First-principles data

PW91 gives Na2PbPBr [Cmmm] (remark: doubtful) a density of states within about 0.2 eV of the Fermi energy of 0.179 states/eV per atom.

PW91+SOC gives SrRh2 [Fd-3m] a density of states within about 0.2 eV of the Fermi energy of 1.105 states/eV per atom.

DFT (PBE) gives Sb2FeNiS2 [Pm] (on the lattice of Nb2FeNiS2) (remark: doubtful) a density of states within about 0.2 eV of the Fermi energy of 0.296 states/eV per atom.

vdW-DF-C09 gives TiTaAl4 [Amm2] a density of states within about 0.2 eV of the Fermi energy of 0.412 states/eV per atom.

WC gives TiNbRu4Al2 [P4/mmm] (biaxial ε_∥ = -1%, (001) plane) a density of states within about 0.2 eV of the Fermi energy of 0.612 states/eV per atom.

DFT (PBEsol) gives LaRe3Si2 [P6/mmm] (biaxially strained by +3% in the (0001) plane, cell otherwise fixed) (remark: doubtful: the k-mesh, or the interpolation on it, may be too coarse) a density of states within about 0.2 eV of the Fermi energy of 0.883 states/eV per atom.

r2SCAN meta-GGA predicts that In [Im-3m] has a density of states within about 0.2 eV of the Fermi energy of 0.445 states/eV per atom, an average band velocity magnitude at E_F of 15.87 10⁵ m/s, a single-crystal elastic constant C11 of 37.63 GPa, a single-crystal elastic constant C12 of 43.15 GPa and a single-crystal elastic constant C44 of 6.41 GPa.

DFT-LDA gives VCoSi [P-62m] a density of states within about 0.2 eV of the Fermi energy of 1.137 states/eV per atom.

DFT-LDA gives ordered TiSi0.5Ge0.5 [Pmmm] (+1.5% [010]/[001] shear strain) a density of states within about 0.2 eV of the Fermi energy of 0.558 states/eV per atom, a strain energy per atom of -0.355 meV/atom and a shear stress of -0.451 GPa.

DFT (PBE) predicts that TiNb2TaC4 [P2/m] (+0.8% biaxial strain in the (010) plane) has a density of states within about 0.2 eV of the Fermi energy of 0.352 states/eV per atom, a strain energy per atom of 2.481 meV/atom and an average in-plane stress (tensile positive) of 4.870 GPa.

DFT (PBEsol) predicts that InN [P-6m2] has a density of states within about 0.2 eV of the Fermi energy of 0.197 states/eV per atom, an average band velocity magnitude at E_F of 3.876 10⁵ m/s and an E − E_WZ of 538.1 meV/atom.

DFT (PBEsol) predicts that CoCu2Al [Immm] (biaxially strained by +1.5% in the (001) plane, cell otherwise fixed) has a density of states within about 0.2 eV of the Fermi energy of 0.697 states/eV per atom, an average band velocity magnitude at E_F of 3.350 10⁵ m/s and an average in-plane stress (tensile positive) of 5.942 GPa.

DFT (PBEsol) gives hcp Mo a density of states within about 0.2 eV of the Fermi energy of 1.281 states/eV per atom and an average band velocity magnitude at E_F of 5.223 10⁵ m/s.

DFT (PBE) gives MnFeGe2 [P2_1] (-0.8% strain applied along the [100] axis) a density of states within about 0.2 eV of the Fermi energy of 0.702 states/eV per atom, an electron spin polarization in an energy window around E_F of -64.38 %, a largest atomic spin magnetic moment of 1.969 μB, a strain energy per atom of 0.548 meV/atom and a stress along the uniaxial loading direction (positive for tension) of -1.726 GPa.

LAK gives TaOS [Pmn2_1] (1.5 GPa) a density of states within about 0.2 eV of the Fermi energy of 0.451 states/eV per atom.

r²SCAN+SOC gives ThB6 [Pm-3m] (biaxially strained by +1.6% in the (001) plane, cell otherwise fixed) a density of states within about 0.2 eV of the Fermi energy of 0.217 states/eV per atom, a strain energy per atom of 8.637 meV/atom and an average in-plane stress (tensile positive) of 8.421 GPa.

LAK predicts that Ti2MoN3 [Immm] has a density of states within about 0.2 eV of the Fermi energy of 0.413 states/eV per atom.

r2SCAN meta-GGA gives Ag3Al4 [Amm2] a density of states within about 0.2 eV of the Fermi energy of 0.282 states/eV per atom.

DFT (PBEsol) gives VNbSe4 [Cmmm] (biaxial ε_∥ = -2%, (001) plane) a density of states within about 0.2 eV of the Fermi energy of 0.739 states/eV per atom, an electron spin polarization in an energy window around E_F of 17.08 %, a largest atomic spin magnetic moment of 0.456 μB, a strain energy per atom of 10.68 meV/atom and an average in-plane stress (tensile positive) of -3.997 GPa.

r2SCAN meta-GGA gives InCuSnBi [P3m1] a density of states within about 0.2 eV of the Fermi energy of 0.493 states/eV per atom.

revPBE predicts that NaTiNCl [R3m] (remark: doubtful) has a density of states within about 0.2 eV of the Fermi energy of 0.270 states/eV per atom and an electron spin polarization in an energy window around E_F of 95.90 %.

DFT-LDA predicts that HgIn [P-6m2] has a density of states within about 0.2 eV of the Fermi energy of 0.381 states/eV per atom.

DFT (PBEsol) gives Zr4Al2CN [P-3m1] (+2.4% biaxial strain in the (0001) plane, other dimensions held) a density of states within about 0.2 eV of the Fermi energy of 0.342 states/eV per atom, a strain energy per atom of 18.30 meV/atom and an average in-plane stress (tensile positive) of 7.255 GPa.

MS2 gives SrCu4As2 [R-3m] (biaxial ε_∥ = -3%, (0001) plane) a density of states within about 0.2 eV of the Fermi energy of 0.284 states/eV per atom.

PBE+rVV10L predicts that SnGe [R-3m] (+2.25% uniaxial strain along [11-20], other dimensions held) has a density of states within about 0.2 eV of the Fermi energy of 0.071 states/eV per atom.

TPSS predicts that Fe3PdN [Pm-3m] (biaxially strained by +3% in the (001) plane, cell otherwise fixed) has a density of states within about 0.2 eV of the Fermi energy of 0.769 states/eV per atom, an electron spin polarization in an energy window around E_F of -71.39 % and a largest atomic spin magnetic moment of 2.709 μB.

DFT (PBE) gives TiTa2NbC4 [P2/m] a density of states within about 0.2 eV of the Fermi energy of 0.343 states/eV per atom.

DFT (PBE) gives AgCuAl2 [Cm] (-0.8% strain applied along the [001] axis) a density of states within about 0.2 eV of the Fermi energy of 0.323 states/eV per atom, an average band velocity magnitude at E_F of 9.986 10⁵ m/s, a strain energy per atom of 0.333 meV/atom and a stress along the uniaxial loading direction (positive for tension) of -0.830 GPa.

When MnS2 (pyrite, Pa-3) is measured, the ordered moment is 5 μB (for Mn). DFT (PBE) gives MnS2 [Pnnm] a density of states within about 0.2 eV of the Fermi energy of 0.294 states/eV per atom and a largest atomic spin magnetic moment of 1.288 μB.

DFT-LDA predicts that VPtSSe3 [P3m1] (biaxial ε_∥ = +0.8%, (0001) plane) has a density of states within about 0.2 eV of the Fermi energy of 0.416 states/eV per atom, an electron spin polarization in an energy window around E_F of 76.75 % and a largest atomic spin magnetic moment of 1.310 μB.

DFT-LDA gives Ta2NbMoC4 [R3m] a density of states within about 0.2 eV of the Fermi energy of 0.396 states/eV per atom.

DFT (PBE) gives CoNiGeSi [Pmm2] (+1.6% strain applied along the [001] axis) (remark: doubtful: it relaxed to a cell whose proportions differ from the given one's by over 8%) a density of states within about 0.2 eV of the Fermi energy of 0.574 states/eV per atom, an average band velocity magnitude at E_F of 2.926 10⁵ m/s, a strain energy per atom of 2.547 meV/atom and a stress along the uniaxial loading direction (positive for tension) of 4.059 GPa.